DFT results

| Compound | System | Theory | Remark | Gibbs energy of the reactant complex relative to the separated reactants (25 °C) [kJ/mol] | Gibbs energy of the first transition state relative to the separated reactants (In-Cl forms, 25 °C) [kJ/mol] | Gibbs energy of the first intermediate relative to the separated reactants (with the bond whole and a new group other than water on the metal, 25 °C) [kJ/mol] | Gibbs energy of the second transition state relative to the separated reactants (2 H transfers, 25 °C) [kJ/mol] | Gibbs energy of the second intermediate relative to the separated reactants (with the bond whole and a new group other than water on the metal, 25 °C) [kJ/mol] | Gibbs energy of the third transition state relative to the separated reactants (In-O breaks, 25 °C) [kJ/mol] |
|---|---|---|---|---|---|---|---|---|---|
| aqueous reaction In(OH)2(H2O)-OSi(OH)3 + HCl (In–O cleavage, In silicate cluster model) | via initial addition of the incoming ligand to the metal, 1 M etchant as a preformed complex, 3 added explicit waters | ωB97M-V/C-PCM//B3LYP-D4 | this method missed its lab check; includes the metal's uptake of water; the metal may hold too few waters; forms with a further bridge, which can be much lower, were left out | -97.0 | -80.6 | -109.4 | -84.6 | -98.7 | -80.3 |